Calculated properties

Q: What does ωB97X-D3(BJ) give for an intermediate in the Ir(SiH₃)Cl₂ + HCl channel of the gas-phase IrCl₃ + SiH₄ reaction (triplet, whose only reacting bonds are the old Ir-Cl and the new Ir-Si)?
A: The H-Cl distance (bond that the reaction forms) is 2.57 Å and the H-Cl Mayer bond order (bond that the reaction forms) is 0.02.

Q: What does ωB97X-D3(BJ) give for the reactant complex of the gas-phase protolysis MoO2Cl2 + (CH3)3CNH2 → MoO2((CH3)3CNH)Cl + HCl (singlet)?
A: The H-Cl distance (bond that the reaction forms) is 2.52 Å and the H-Cl Mayer bond order (bond that the reaction forms) is 0.00.

Task: estimate the ωB97X-D3(BJ) result for the transition state of the gas-phase protolysis RhCl(CO)2 + N2H4 → Rh(NH2NH)(CO)2 + HCl (singlet path, step 1 of 2).
Answer: H-Cl distance (bond that the reaction forms) 2.11 Å and H-Cl Mayer bond order (bond that the reaction forms) 0.19

Task: estimate the ωB97X-D3(BJ) result for the reactant-complex minimum on the gas-phase potential energy surface for the protolysis RhCl(CO)<sub>2</sub> + (CH<sub>3</sub>)<sub>3</sub>CNH<sub>2</sub> → Rh((CH<sub>3</sub>)<sub>3</sub>CNH)(CO)<sub>2</sub> + HCl (singlet).
Answer: H-Cl distance (bond that the reaction forms) 2.45 Å and H-Cl Mayer bond order (bond that the reaction forms) 0.06

Task: estimate the ωB97X-D3(BJ) result for the MoCl₄·(CH₃)₂NNH₂ adduct preceding gas-phase protolysis to Mo(CH₃N(CH₃)NH)Cl₃ and HCl (triplet multiplicity).
Answer: H-Cl distance (bond that the reaction forms) 2.59 Å and H-Cl Mayer bond order (bond that the reaction forms) 0.03

Task: estimate the ωB97X-D3(BJ) result for the reactant complex of the gas-phase reaction HfCp2Cl2 + SiH3OH → Hf(OSiH3)Cp2Cl + HCl (singlet; second reactant: a molecular model of a lone silanol, in its smallest model; surface modeled: silica).
Answer: H-Cl distance (bond that the reaction forms) 2.24 Å and H-Cl Mayer bond order (bond that the reaction forms) 0.10

Q: What does ωB97X-D3(BJ) give for the product complex of the gas-phase protolysis InCl3 + HI → InCl2I + HCl (singlet)?
A: The H-Cl distance (bond that the reaction forms) is 1.29 Å and the H-Cl Mayer bond order (bond that the reaction forms) is 0.93.

Q: What does ωB97X-D3(BJ) give for the gas-phase protonolysis TS for WCl<sub>5</sub> + HCOOH → W(HCOO)Cl<sub>4</sub> + HCl (doublet path)?
A: The H-Cl distance (forming bond) is 1.29 Å and the H-Cl Mayer bond order (forming bond) is 0.94.

Task: estimate the ωB97X-D3(BJ) result for the reactant complex of the gas-phase protolysis MoCl5 + H2O2 → Mo(OOH)Cl4 + HCl (doublet).
Answer: H-Cl distance (bond that the reaction forms) 2.26 Å and H-Cl Mayer bond order (bond that the reaction forms) 0.07

Q: What does ωB97X-D3(BJ) give for the entrance-channel complex of the gas-phase ScCl<sub>3</sub> + CH<sub>3</sub>OH → Sc(CH<sub>3</sub>O)Cl<sub>2</sub> + HCl protolysis (singlet)?
A: The H-Cl distance (bond that the reaction forms) is 3.19 Å and the H-Cl Mayer bond order (bond that the reaction forms) is 0.00.

Task: estimate the ωB97X-D3(BJ) result for the transition state for the gas-phase silylation reaction SiCl<sub>4</sub> + SiH<sub>2</sub>Cl<sub>2</sub> → SiHCl<sub>2</sub>SiCl<sub>3</sub> + HCl (singlet path).
Answer: H-Cl distance (forming bond) 1.64 Å and H-Cl Mayer bond order (forming bond) 0.33

Task: estimate the ωB97X-V result for the transition state of the gas-phase reaction MoOCl4 + SiH(OSiH3)3 → MoO(Si(OSiH3)3)Cl3 + HCl (singlet path; second reactant: a molecular model of a hydride; surface modeled: silica).
Answer: H-Cl distance (forming bond) 1.64 Å and H-Cl Mayer bond order (forming bond) 0.36

Q: What does ωB97X-D3(BJ) give for the gas-phase reaction HfCl4 + Si(OH)2(OSiH3)2 → Hf(OSi(OH)(OSiH3)2)Cl3 + HCl (second reactant: a molecular model of a geminal silanol; surface modeled: silica)?
A: The H-Cl distance (new bond in the second product) is 1.28 Å and the H-Cl Mayer bond order (new bond in the second product) is 0.99.

Task: estimate the ωB97X-V result for the activated complex in the gas-phase protolytic reaction WCl<sub>6</sub> + CH<sub>3</sub>CH(CH<sub>3</sub>)OH → W(CH<sub>3</sub>CH(CH<sub>3</sub>)O)Cl<sub>5</sub> + HCl (singlet path).
Answer: H-Cl distance (forming bond) 1.54 Å and H-Cl Mayer bond order (forming bond) 0.53

Q: What does ωB97X-D3(BJ) give for the gas-phase protonolysis TS for MoCl<sub>5</sub> + N<sub>2</sub>H<sub>4</sub> → Mo(NH<sub>2</sub>NH)Cl<sub>4</sub> + HCl (doublet path)?
A: The H-Cl distance (forming bond) is 1.53 Å and the H-Cl Mayer bond order (forming bond) is 0.55.

Task: estimate the ωB97X-D3(BJ) result for the gas-phase reaction HCl + Si(OH)(OSiH3)3 → H2O + SiCl(OSiH3)3 (second reactant: a molecular model of a lone silanol; surface modeled: silica).
Answer: H-Cl distance (reacting bond in the first reactant) 1.28 Å, H-Cl Mayer bond order (reacting bond in the first reactant) 0.99, Si-O distance (reacting bond in the second reactant) 1.63 Å, Si-O Mayer bond order (reacting bond in the second reactant) 1.34 and Hirshfeld charge on the Si at the reaction site in the second reactant 0.61 e

Task: estimate the ωB97X-D3(BJ) result for the transition state of the gas-phase reaction HfCpCl3 + cyclo[NHSiH2NHSiH2] → Hf(cyclo[NSiH2NHSiH2])CpCl2 + HCl (singlet path; second reactant: a molecular model of a silazane ring of two Si; surface modeled: silicon nitride).
Answer: H-Cl distance (forming bond) 1.50 Å and H-Cl Mayer bond order (forming bond) 0.61

Task: estimate the ωB97X-D3(BJ) result for the transition state for the gas-phase silylation reaction ZrCl<sub>4</sub> + SiH<sub>2</sub>Cl<sub>2</sub> → Zr(SiHCl<sub>2</sub>)Cl<sub>3</sub> + HCl (singlet path).
Answer: H-Cl distance (forming bond) 1.40 Å and H-Cl Mayer bond order (forming bond) 0.63

Task: estimate the ωB97X-D3(BJ) result for the transition state for the gas-phase silylation reaction Al(CH<sub>3</sub>)<sub>2</sub>Cl + SiH<sub>4</sub> → Al(SiH<sub>3</sub>)(CH<sub>3</sub>)<sub>2</sub> + HCl (singlet path).
Answer: H-Cl distance (forming bond) 1.42 Å and H-Cl Mayer bond order (forming bond) 0.62

Q: What does ωB97X-D3(BJ) give for the pre-reaction complex for the gas-phase reaction MoOCl<sub>4</sub> + SiF(OH)(OSiH<sub>3</sub>)<sub>2</sub> → MoO(OSiF(OSiH<sub>3</sub>)<sub>2</sub>)Cl<sub>3</sub> + HCl (singlet; second reactant: a molecular model of a silanol beside a fluoride; surface modeled: silica)?
A: The H-Cl distance (bond that the reaction forms) is 2.64 Å and the H-Cl Mayer bond order (bond that the reaction forms) is 0.00.

Q: What does ωB97X-D3(BJ) give for the transition state for the gas-phase silylation reaction ScCl<sub>3</sub> + SiH<sub>4</sub> → Sc(SiH<sub>3</sub>)Cl<sub>2</sub> + HCl (singlet path)?
A: The H-Cl distance (forming bond) is 1.36 Å and the H-Cl Mayer bond order (forming bond) is 0.74.

Task: estimate the ωB97X-D3(BJ) result for the transition state for the gas-phase silylation reaction CuCl + SiH<sub>2</sub>Cl<sub>2</sub> → Cu(SiHCl<sub>2</sub>) + HCl (singlet path).
Answer: H-Cl distance (forming bond) 1.88 Å and H-Cl Mayer bond order (forming bond) 0.24

Q: What does ωB97X-D3(BJ) give for the first-order saddle point on the gas-phase potential energy surface for MoOCl<sub>4</sub> + C<sub>6</sub>H<sub>5</sub>OH → MoO(OC<sub>6</sub>H<sub>5</sub>)Cl<sub>3</sub> + HCl (singlet path; second reactant: a molecular model of a phenolic hydroxyl; surface modeled: an oxidised carbon mask, or a resist)?
A: The H-Cl distance (forming bond) is 1.51 Å and the H-Cl Mayer bond order (forming bond) is 0.58.

Task: estimate the ωB97X-D3(BJ) result for the gas-phase protonolysis TS for WO<sub>2</sub>Cl<sub>2</sub> + HCOOH → WO<sub>2</sub>(HCOO)Cl + HCl (singlet path).
Answer: H-Cl distance (forming bond) 1.30 Å and H-Cl Mayer bond order (forming bond) 0.92